Computed values

DD-RSH-CAM gives V$_{\mathrm{S}}$ in Ag$_2$HgSiS$_4$ in No. 121 an ε(2+/0) − E$_v$ of 0.99 eV and an E$_c$ − ε(2+/0) of 0.93 eV.
DD-RSH-CAM predicts that Al$_{\mathrm{Mg}}$ in magnesium zinc selenide (MgZnSe$_2$) in No. 115 (remark: further charges may be stable) has an ε(+/0) − E$_v$ of 3.69 eV and an E$_c$ − ε(+/0) of 0.04 eV.
HSE gives Be on B's site in cristobalite-type BAsO4 in I-4 an ε(0/-) − E$_v$ of 1.45 eV and an E$_c$ − ε(0/-) of 5.41 eV.
r2SCAN with HSE06 band edges predicts that O$_{\mathrm{i}}$ in Zn$_2$As$_2$O$_7$ in No. 15 (remark: further charges may be stable) has an ε(2+/+) − E$_v$ of 1.14 eV, an E$_c$ − ε(2+/+) of 3.06 eV, an ε(-/2-) − E$_v$ of 2.17 eV and an E$_c$ − ε(-/2-) of 2.02 eV.
r2SCAN with HSE06 band edges predicts that P$_{\mathrm{N}}$ in Y$_2$(CN$_2$)$_3$ in No. 12 (site multiplicity 4, Wyckoff letter i, coordinates 0.01, 0, 0.24) (remark: further charges may be stable) has an ε(4+/2+) − E$_v$ of 0.19 eV, an E$_c$ − ε(4+/2+) of 3.38 eV, an ε(+/0) − E$_v$ of 1.16 eV and an E$_c$ − ε(+/0) of 2.41 eV.
r2SCAN with HSE06 band edges predicts that H$_{\mathrm{i}}$ in Na$_2$BeSiO$_4$ in No. 14 has an ε(+/-) − E$_v$ of 4.64 eV and an E$_c$ − ε(+/-) of 1.88 eV.
HSE gives As$_{\mathrm{S}}$ in sodium sulfide (NaS$_2$) in No. 122 (site multiplicity 16, Wyckoff letter e, coordinates 0.12 0.65 0.65) an ε(+/0) − E$_v$ of 0.88 eV, an E$_c$ − ε(+/0) of 2.21 eV, an ε(0/-) − E$_v$ of 1.78 eV and an E$_c$ − ε(0/-) of 1.31 eV.
r2SCAN with HSE06 band edges predicts that V$_{\mathrm{O}}$ in rhombohedral alite (Ca$_3$SiO$_5$) (3a site at (0, 0, 0.94)) (remark: further charges may be stable; The perfect crystal gains by a distortion that a defect or a carrier set off in another calculation, so it is probably unstable at 0 K, and these numbers are for the undistorted form) has an ε(2+/+) − E$_v$ of 3.20 eV, an E$_c$ − ε(2+/+) of 1.62 eV, an ε(+/0) − E$_v$ of 4.32 eV and an E$_c$ − ε(+/0) of 0.50 eV.
HSE gives V$_{\mathrm{B}}$ in Ag$_2$GaBO$_4$ in No. 82 an ε(+/0) − E$_v$ of 0.16 eV, an E$_c$ − ε(+/0) of 1.91 eV, an ε(0/-) − E$_v$ of 1.25 eV, an E$_c$ − ε(0/-) of 0.83 eV, an ε(-/2-) − E$_v$ of 1.61 eV and an E$_c$ − ε(-/2-) of 0.46 eV.
r2SCAN+rVV10 with HSE06 band edges predicts that Br$_{\mathrm{S}}$ in Ta$_2$Sb$_2$S$_7$ in No. 44 (4d site at (0, 0.39, 0.58)) (remark: further charges may be stable) has an ε(+/0) − E$_v$ of 0.64 eV and an E$_c$ − ε(+/0) of 0.01 eV.
r2SCAN with HSE06 band edges gives H$_{\mathrm{i}}$ in Cu$_2$In$_2$SeS$_3$ in No. 5 (remark: further charges may be stable) an ε(+/-) − E$_v$ of 1.07 eV and an E$_c$ − ε(+/-) of 0.02 eV.
DD-RSH-CAM predicts that N$_{\mathrm{i}}$ in Zr$_3$O$_3$N$_2$ in No. 8 (remark: further charges may be stable) has an ε(-/3-) − E$_v$ of 3.13 eV and an E$_c$ − ε(-/3-) of 1.46 eV.